DFT results

transition state in the aqueous oxidation of the Si-H bond of Si(SiH3)3-H (a cluster model of silicon) by H2O2, no further explicit waters, etchant at 1 mol/L, one-step oxidation; at this point: Si-O forms, H-O forms, Si-H breaks, O-O breaks and H transfer / ωB97M-V/SMD//B3LYP-D4 (remark: a closed shell was kept, though an open one is lower; probably too high, as this functional overestimates saddles with a long O-O bond) / WBI of the Si–H bond to the leaving group: 0.51 / IAO-derived charge of the silicon center: 0.03 e / IAO partial charge of the leaving hydrogen atom: 0.08 e / Si-O Wiberg bond order (forming bond): 0.13
intermediate in the aqueous cleavage of the Si-H bond of Si(SiH3)3-H (a cluster model of silicon) by OH⁻, 6 further explicit waters, etchant at 1 mol/L, associative path; at this point: adduct / ωB97M-V/SMD//B3LYP-D4 / WBI of the Si–H bond to the leaving group: 0.89 / IAO-derived charge of the silicon center: 0.49 e / IAO partial charge of the leaving hydrogen atom: -0.16 e / WBI(Si–O, new bond): 0.49
transition state in the aqueous cleavage of the Si-H bond of Si(SiH3)(OH)2-H (a cluster model of silicon) by acid hydrolysis with H3O⁺, 3 further explicit waters, etchant at 1 mol/L, direct path with no adduct; at this point: Si-O forms, Si-H breaks and 2 H transfers / ωB97M-V/SMD//B3LYP-D4 / WBI of the Si–H bond to the leaving group: 0.39 / IAO-derived charge of the silicon center: 1.39 e / IAO partial charge of the leaving hydrogen atom: -0.26 e / Si-O Wiberg bond order (forming bond): 0.40
transition state in the aqueous oxidation of the Si-H bond of SiH(GeH3)2-H (a cluster model of SiGe) by peracetic acid, 3 further explicit waters, etchant at 1 mol/L, one-step oxidation; at this point: Si-O forms, H-O forms, Si-H breaks, O-O breaks and H transfer / ωB97M-V/SMD//B3LYP-D4 / WBI of the Si–H bond to the leaving group: 0.65 / IAO-derived charge of the silicon center: 0.60 e / IAO partial charge of the leaving hydrogen atom: -0.10 e / Si-O Wiberg bond order (forming bond): 0.44
first intermediate in the aqueous cleavage of the Si-H bond of Si(CH3)3-H (a cluster model of hydrogen-rich SiC or SiCO) by F⁻, 3 further explicit waters, etchant at 1 mol/L, associative path; at this point: adduct / ωB97M-V/SMD//B3LYP-D4 / WBI of the Si–H bond to the leaving group: 0.68 / IAO-derived charge of the silicon center: 1.30 e / IAO partial charge of the leaving hydrogen atom: -0.34 e / WBI(Si–F, new bond): 0.27
transition state in the aqueous oxidation of the Si-H bond of SiH(SiH3)2-H (a cluster model of silicon) by H2O2, no further explicit waters, etchant at 1 mol/L, one-step oxidation; at this point: Si-O forms, H-O forms, Si-H breaks and O-O breaks / ωB97M-V/SMD//B3LYP-D4 / WBI of the Si–H bond to the leaving group: 0.80 / IAO-derived charge of the silicon center: 0.36 e / IAO partial charge of the leaving hydrogen atom: -0.12 e / Si-O Wiberg bond order (forming bond): 0.28
intermediate in the aqueous cleavage of the Si-H bond of SiF3-H by HF with H3O⁺, 3 further explicit waters, etchant at 1 mol/L, its parts already together, associative path; at this point: adduct / ωB97M-V/SMD//B3LYP-D4 / WBI of the Si–H bond to the leaving group: 0.80 / IAO-derived charge of the silicon center: 1.75 e / IAO partial charge of the leaving hydrogen atom: -0.28 e / WBI(Si–O, new bond): 0.34
the second transition state in the aqueous oxidation of the Si-H bond of SiH(SiH3)2-H (a cluster model of silicon) by H2O2, 2 further explicit waters, etchant at 1 mol/L, multistep oxidation; at this point: H-O forms, Si-H breaks and O-O breaks / ωB97M-V/SMD//B3LYP-D4 / WBI of the Si–H bond to the leaving group: 0.69 / IAO-derived charge of the silicon center: 0.44 e / IAO partial charge of the leaving hydrogen atom: -0.11 e